At the DD-PBE0 level, N_O in a-Ga2O3 (at the position of a host O atom formerly bound to Ga (1.90 Å), Ga (1.90 Å) and Ga (1.98 Å)) (remark: a learned potential made the glass; not checked against measurements, and a related check on crystals missed; one site in one model) shows a reaction energy of filling the O vacancy (negative if favourable) (from ½N2, charge 0 when empty and -1 when filled, Fermi level at the conduction band minimum) of -1.70 eV and a reaction energy of filling the O vacancy (negative if favourable) (from ½N2, charge +2 when empty and -1 when filled, Fermi level at the conduction band minimum) of -4.02 eV.
At the HSE06 level, the F_O defect in a-In-Ga-Zn-O with a cation ratio of In:Ga:Zn = 1:2:1 (O site originally coordinated by Ga (1.85 Å), Zn (1.94 Å) and In (2.27 Å)) (remark: a learned potential made the glass; not checked against measurements; one site in one model) shows a reaction energy of filling the O vacancy (negative if favourable) (from ½F2, charge 0 when empty and +1 when filled, Fermi level at the conduction band minimum) of -4.34 eV and a reaction energy of filling the O vacancy (negative if favourable) (from ½F2, charge +2 when empty and +1 when filled, Fermi level at the conduction band minimum) of -5.49 eV.
At the HSE06 (relaxed in HSE06) level, the N_O defect in a-In-Ga-Zn-O with a cation ratio of In:Ga:Zn = 3:1:1 (O site originally coordinated by Zn (2.07 Å) and three In (2.12, 2.16 and 2.22 Å)) (remark: a learned potential made the glass; not checked against measurements, and a related check on crystals missed; one site in one model) shows a reaction energy of filling the O vacancy (negative if favourable) (from ½N2, charge 0 when empty and -1 when filled, Fermi level at the conduction band minimum) of 0.11 eV and a reaction energy of filling the O vacancy (negative if favourable) (from ½N2, charge +2 when empty and -1 when filled, Fermi level at the conduction band minimum) of -0.01 eV.
According to HSE06 (relaxed in HSE06), N on O's site in amorphous In-Ga-Zn oxide (In:Ga:Zn = 10:1:1) (at an O site originally bonded to In at 2.15 Å, In at 2.15 Å, In at 2.21 Å, In at 2.21 Å) (remark: a learned potential made the glass; not checked against measurements, and a related check on crystals missed; one site in one model) has a reaction energy of filling the O vacancy (negative if favourable) (from ½N2, charge 0 when empty and -1 when filled, Fermi level at the conduction band minimum) of 0.14 eV and a reaction energy of filling the O vacancy (negative if favourable) (from ½N2, charge +2 when empty and -1 when filled, Fermi level at the conduction band minimum) of -0.22 eV.
At the HISS level, amorphous indium zinc oxide (2:1 In:Zn) with one O replaced by F (at an O site with original In–O bond lengths of 2.07, 2.15, 2.23 and 2.52 Å) (remark: a learned potential made the glass; not checked against measurements; one site in one model) shows a reaction energy of filling the O vacancy (negative if favourable) (from ½F2, charge 0 when empty and +1 when filled, Fermi level at the conduction band minimum) of -4.20 eV and a reaction energy of filling the O vacancy (negative if favourable) (from ½F2, charge +2 when empty and +1 when filled, Fermi level at the conduction band minimum) of -5.28 eV.
At the DD-PBE0 level, the F_O defect in a-In-Ga-Zn-O with a cation ratio of In:Ga:Zn = 1:3:2 (at an O site with original bond lengths of 1.86 and 1.89 Å (Ga–O) and 2.19 Å (In–O)) (remark: a learned potential made the glass; not checked against measurements; one site in one model) shows a reaction energy of filling the O vacancy (negative if favourable) (from ½F2, charge 0 when empty and +1 when filled, Fermi level at the conduction band minimum) of -3.82 eV and a reaction energy of filling the O vacancy (negative if favourable) (from ½F2, charge +2 when empty and +1 when filled, Fermi level at the conduction band minimum) of -5.73 eV.
According to HSE06 (relaxed in HSE06), the F_O defect in a-In-Ga-Zn-O with a cation ratio of In:Ga:Zn = 1:4:1 (at an O site with original bond lengths of 1.81 and 1.87 Å (Ga–O) and 1.94 Å (Zn–O)) (remark: a learned potential made the glass; not checked against measurements; one site in one model) has a reaction energy of filling the O vacancy (negative if favourable) (from ½F2, charge 0 when empty and +1 when filled, Fermi level at the conduction band minimum) of -3.75 eV and a reaction energy of filling the O vacancy (negative if favourable) (from ½F2, charge +2 when empty and +1 when filled, Fermi level at the conduction band minimum) of -4.39 eV.
At the DD-PBE0 level, the Cl_O defect in a-In-Ga-Zn-O with a cation ratio of In:Ga:Zn = 3:2:1 (host O site with Ga/Zn/In/In neighbours originally at 1.88/1.98/2.36/2.58 Å) (remark: a learned potential made the glass; not checked against measurements; one site in one model) shows a reaction energy of filling the O vacancy (negative if favourable) (from ½Cl2, charge 0 when empty and +1 when filled, Fermi level at the conduction band minimum) of -2.52 eV and a reaction energy of filling the O vacancy (negative if favourable) (from ½Cl2, charge +2 when empty and +1 when filled, Fermi level at the conduction band minimum) of -3.22 eV.